Simulation summary

Within r2SCAN+U, orthorhombic ordered Ca7Cd0.5Zn0.5O8 in Pmmm, No. 47 is found to have a K0 of 120 GPa. Within r2SCAN, rhombohedral La6MoO12 in R-3, No. 148 is found to have a K0 of 130 GPa.